Simulation summary

r2SCAN+U+rVV10 predicts that monoclinic Rb2V3Cl8 in C2/m has a shortest V–Cl distance of 2.48 Å and a shortest Rb–Cl distance of 3.15 Å.
r2SCAN+rVV10 predicts that monoclinic Sr2ScZrAs4 in P2/m has a shortest Zr–As distance of 2.75 Å, a shortest Sc–As distance of 2.77 Å and a shortest Sr–As distance of 3.08 Å.